{"compound": "tetragonal Ba₂Zr₂O₅", "space_group": "P4/mmm, no. 123", "method": "PBEsol", "bulk modulus [GPa]": 118}
{"compound": "Ta4Cr3", "space_group": "I4/mmm", "method": "PET-OMat-S (machine-learned potential)", "bulk modulus [GPa]": 210}
{"compound": "hexagonal WTiCrC₃", "space_group": "P6̄m2, no. 187", "system": "ordered P6̄m2 structure with 14% unlike-atom pairs", "method": "PBEsol", "bulk modulus [GPa]": 320}
{"compound": "rhombohedral Al₃Te₂", "space_group": "R3̄m, no. 166", "method": "r2SCAN", "bulk modulus [GPa]": 51}
{"compound": "rhombohedral zinc metagermanate (ZnGeO₃)", "space_group": "R32, no. 155", "system": "at the lattice parameters of NiGeO₃", "method": "SevenNet-l3i5 (machine-learned potential)", "bulk modulus [GPa]": 214}
{"compound": "hexagonal Mg₄IrNiIn₂", "space_group": "P6̄m2, no. 187", "system": "at the lattice parameters of Mg₄IrPtIn₂", "method": "HSE06", "bulk modulus [GPa]": 71}
{"compound": "trigonal Sr₃Mn₂FeO₉", "space_group": "P3m1, no. 156", "method": "MACE-MPA-0 (machine-learned potential)", "bulk modulus [GPa]": 132}
{"compound": "orthorhombic RbHg₂GaTe₄", "space_group": "I222, no. 23", "system": "at the lattice parameters of RbHg₂InTe₄", "method": "r2SCAN", "bulk modulus [GPa]": 11}